DFT results

With r²SCAN, we obtain for hexagonal Ti$_{3}$MnRh$_{2}$Ga$_{3}$ (space group P$\bar{6}$2m) a shortest Ti–Mn bond length of 2.43 angstrom, a shortest Ti–Rh bond length of 2.62 angstrom and a shortest Mn–Ga bond length of 2.65 angstrom.
Calculations on TaNbVO6 (space group P-31c) with r2SCAN+U yield a mean atomic spin moment of vanadium including its induced spin density of 3 μB.